Calculated properties

optB88-vdW//r2SCAN+rVV10 predicts that tetrakis(dimethylamido)hafnium adsorbed on a full inhibitor layer of butanethiol (bound by BuSH → C4H9S* + ½ H2; 7.0 per nm²), less one molecule per cell, on bare Rh(111) (0.99 nm² cell) (remark: not checked against measurements; its electronic state is in doubt; r2SCAN+rVV10's magnetism here may be an artefact; the reference layer relaxed to a lower form) has a ΔE_ads for the molecularly adsorbed state (negative = stable) of -0.89 eV.

optB88-vdW//r2SCAN+rVV10 gives the reaction [C4H9S]* + HfCpCl3 → Cl* + [C4H9S]Hf(C5H5)Cl2 (HfCpCl3 = trichloro(cyclopentadienyl)hafnium) at a full inhibitor layer of butanethiol (bound by BuSH + OH* → C4H9S* + H2O; 3.3 per nm²) on amorphous HfO2 with 6.7 OH/nm² (slab cell with a surface area of 1.19 nm²) (remark: not checked against measurements; one patch of a glass that a learned potential made) a reaction energy to the fully separated products, referenced to the separated reactants of 0.29 eV.

HSE06-D3(BJ)//r2SCAN+rVV10 gives the reaction Ru(dmbd)(CO)2* + H2 → RuH(CO)2(dmbd·H)* on amorphous MoO3 with 4.1 OH per nm² (a model of molybdenum's native oxide), carrying the product of Ru(dmbd)(CO)3 → Ru(dmbd)(CO)2* + CO (1.46 nm² cell) (remark: not checked against measurements; from a constrained structure, not a true saddle; its electronic state is in doubt; one patch of a glass that a learned potential made; the precursor's own reaction is doubtful) an activation energy E_a referenced to the adsorbed state of 0.77 eV and a TS energy relative to separated reactants of 0.53 eV.

rev-vdW-DF2//r2SCAN+rVV10 predicts that the reaction HfCl4 → HfCl3* + Cl* at a full inhibitor layer of 1,2-ethanedithiol (bound by ethanedithiol → C2H5S2* + ½ H2; 6.1 per nm²), less one molecule per cell, on bare Cu(111) surface (slab cell with a surface area of 1.48 nm²) (remark: not checked against measurements; a surface atom is drawn up, over an unknown barrier; the reference layer relaxed to a lower form) has an energy of the adsorbed products relative to the separated reactants of 0.78 eV.

transition-state theory on rev-vdW-DF2//r2SCAN+rVV10 gives the reaction [C4H7O2]* + Ru(tmm)(CO)3 → [C4H7O2]Ru(tmm)(CO)2* + CO (Ru(tmm)(CO)3 = tricarbonyl(trimethylenemethane)ruthenium) at a full inhibitor layer of butanoic acid (bound by nPrCOOH → C4H7O2* + ½ H2; 6.3 per nm²), less one molecule per cell, on bare Ru(0001) surface (1.57 nm² slab cell, gas phase at 10 Pa) (remark: not checked against measurements; from a constrained structure, not a true saddle; the final products' energy is unknown; with estimated vibrations) a log10(r_net / s⁻¹) per site at 150 °C, competing reactions neglected of -62.3, a log10(r_net / s⁻¹) per site at 250 °C, competing reactions neglected of -50.6 and a log10(r_net / s⁻¹) per site at 350 °C, competing reactions neglected of -42.7.

r2SCAN+rVV10 predicts that W(CO)6 adsorbed on a full inhibitor layer of aniline (bound by aniline → C6H6N* + ½ H2; 4.5 per nm²) on clean TiN(100) surface (slab cell with a surface area of 1.78 nm²) (remark: not checked against measurements; its electronic state is in doubt) has a ΔE_ads for the molecularly adsorbed state (negative = stable) of -0.32 eV.

transition-state theory on r2SCAN+rVV10 gives the reaction MoCl5 → MoCl4* + Cl* at a full inhibitor layer of (dimethylamino)dimethyl(3,3,3-trifluoropropyl)silane (bound by SiMe2(C2H4CF3)(NMe2) + H* → SiC5H10F3* + C2H7N; 1.8 per nm²) on amorphous Al2O3 with 7.2 OH/nm² (1.11 nm² slab cell, gas phase at 10 Pa) (remark: not checked against measurements; an unconfirmed saddle; one patch of a glass that a learned potential made; other bonds change too; the slab has a lower form; with estimated vibrations) an Arrhenius activation energy referenced to the adsorbed state at 400 °C of 0.89 eV, a log10 of the first-order rate constant for reaction of the adsorbed species, in s⁻¹, at 400 °C of 6.5 and a log₁₀ of the forward reaction rate per surface site (s⁻¹) at 400 °C, back reaction ignored of -2.7.

transition-state theory on rev-vdW-DF2//r2SCAN+rVV10 gives the reaction BuSH → SH* + C4H9* (BuSH = butanethiol) on bare NiAl(110) (0.92 nm² cell, gas at 10 Pa) (remark: this method missed its lab check on sticking probabilities; with estimated vibrations) a log10 of the first-order rate constant for reaction of the adsorbed species, in s⁻¹, at 250 °C of 2.4.

transition-state theory on optB88-vdW//r2SCAN+rVV10 predicts that the reaction C4H11O3Si* + H2 → Si(nBu)(OH)3 + H* at a full inhibitor layer of butyltrihydroxysilane (bound by Si(nBu)(OH)3 + NH2* → SiC4H11O3* + NH3; 3.4 per nm²) on amorphous Si3N4 with 4.3×10¹⁴ cm⁻² NH2 and 4.3×10¹⁴ cm⁻² NH (1.16 nm² slab cell, gas phase at 10 Pa) (remark: r2SCAN+rVV10 missed its lab check on layers' densities and losses; its edge-sharing tetrahedra may be unusually reactive; one patch of a glass that a learned potential made; the slab has a lower form) has an Arrhenius activation energy referenced to the adsorbed state at 250 °C of 2.89 eV, a log10 of the first-order rate constant for reaction of the adsorbed species, in s⁻¹, at 250 °C of -17.1, a log10(k_rev/s⁻¹) at 250 °C of -1.7, an E_a,des of the gaseous product at 250 °C (Arrhenius) of 1.31 eV, a decadic logarithm of the rate constant for release of the gaseous product from the surface in s⁻¹ at 250 °C of 7.8 and a log10 of the reactive sticking coefficient at 250 °C of -30.7.

transition-state theory on r2SCAN+rVV10 predicts that the reaction [C6H6N]* + MoF6 → F* + [C6H6N]MoF5* at a full inhibitor layer of aniline (bound by aniline → C6H6N* + ½ H2; 2.7 per nm²) on bare W(110) surface (1.48 nm² slab cell, gas phase at 10 Pa) (remark: not checked against measurements; an unconfirmed saddle; with estimated vibrations) has a log10(ν / s⁻¹) of the reaction out of the adsorbed state at 400 °C of 13.2 and a log10 of the first-order rate constant for reaction of the adsorbed species, in s⁻¹, at 400 °C of 4.5.

transition-state theory on ωB97M-V//r2SCAN+rVV10 predicts that the reaction O-H* + CCTBA → O-Co2(CO)6(C6H10·H)* (CCTBA = dicobalt hexacarbonyl tert-butylacetylene) on model SiOCH: methylated a-SiO2, 2.8 Si-CH3 nm⁻², 1.4 OH nm⁻² (1.45 nm² slab cell, gas phase at 10 Pa) (remark: r2SCAN+rVV10 missed its lab check on sticking probabilities; a lower path may exist; its electronic state is in doubt; one patch of a glass that a learned potential made; the slab may have a lower form; with estimated vibrations) has a log10 of the first-order rate constant for reaction of the adsorbed species, in s⁻¹, at 250 °C of -12.7.

transition-state theory on r2SCAN+rVV10 predicts that the reaction [C4H9S]* + Hf(NMe2)4 → NMe2* + [C4H9S]Hf(NMe2)3 (Hf(NMe2)4 = tetrakis(dimethylamido)hafnium) at a full inhibitor layer of butanethiol (bound by BuSH + OH* → C4H9S* + H2O; 5.8 per nm²) on (0001) facet of hexagonal La2O3 bearing 10.0 hydroxyl (OH) groups per square nanometer (1.20 nm² slab cell, gas phase at 10 Pa) (remark: not checked against measurements; from a constrained structure, not a true saddle; the final products' energy is unknown; the slab has a lower form; the surface has many forms, and lower ones may exist; with estimated vibrations) has a log10(r_net / s⁻¹) per site at 150 °C, competing reactions neglected of -112.2, a log10(r_net / s⁻¹) per site at 250 °C, competing reactions neglected of -92.3 and a log10(r_net / s⁻¹) per site at 350 °C, competing reactions neglected of -78.8.

HSE06-D3(BJ)//r2SCAN+rVV10 gives the reaction Hf(NO3)4 → Hf(NO3)3* + NO3* on Co native oxide surface model: wurtzite CoO(0001), 5.7 OH/nm², all bridging (slab cell with a surface area of 1.40 nm²) (remark: not checked against measurements) an energy of the adsorbed products relative to the separated reactants of -3.17 eV.

transition-state theory on r2SCAN+rVV10 gives the reaction [C4H9S]* + MoO2(acac)2 → acac* + [C4H9S]MoO2(acac) (MoO2(acac)2 = bis(acetylacetonato)dioxomolybdenum) at a full inhibitor layer of butanethiol (bound by BuSH → C4H9S* + ½ H2; 5.9 per nm²), less one molecule per cell, on bare Mo(110) surface (1.54 nm² slab cell, gas phase at 10 Pa) (remark: not checked against measurements; from a constrained structure, not a true saddle; the top may be a constrained point on the way into the layer; with estimated vibrations) a log10(ν / s⁻¹) of the reaction out of the adsorbed state at 250 °C of 12.1 and a log10 of the first-order rate constant for reaction of the adsorbed species, in s⁻¹, at 250 °C of -16.8.

transition-state theory on r2SCAN+rVV10 gives the reaction Mo(cht)(CO)2* + H2 → Mo(cht)(CO)2(H2) (which leaves the surface) on Cu2O(100) with 5.6 bridging OH per nm² (a model of copper's native oxide), carrying the product of Mo(cht)(CO)3 → Mo(cht)(CO)2* + CO (1.43 nm² slab cell, gas phase at 10 Pa) (remark: not checked against measurements; the reference surface relaxed to a lower form) a decadic logarithm of the rate constant for release of the gaseous product from the surface in s⁻¹ at 250 °C of 11.0 and a log10 of the reactive sticking coefficient at 250 °C of -9.4.

optB88-vdW//r2SCAN+rVV10 predicts that the reaction Si-H* + MoOCl4 → Si-Cl* + MoHOCl3 on H/Si0.5Ge0.5(100)-(2×1) (two H per dimer, one on each atom) (slab cell with a surface area of 1.22 nm²) (remark: r2SCAN+rVV10 missed its lab check on barriers; a higher saddle may lie on the way; a lower path may exist; an electron probably moves on adsorption; one random arrangement of the alloy) has an activation energy E_a referenced to the adsorbed state of 0.95 eV.